Computed values

r2SCAN run on interstitial H near the interface of amorphous Al2O3 on amorphous In3GaZn2O8, 0.2 Å into the amorphous Al2O3 from interface 2, bonded to 1 O at charge +1, bonded to 1 Ga at charge -1 (remark: one site in one model; shallow levels aren't counted; its depth differs with its charge) finished: lowest-formation-energy charge state across the whole amorphous In3GaZn2O8 band gap = 1 e
HSE06 run on substitutional Sn on an In site near the amorphous HfO2/amorphous In3GaZn2O8 interface, 3.1 Å into the amorphous In3GaZn2O8 from interface 1 (remark: one site in one model; shallow levels aren't counted) finished: lowest-formation-energy charge state across the whole amorphous In3GaZn2O8 band gap = 1 e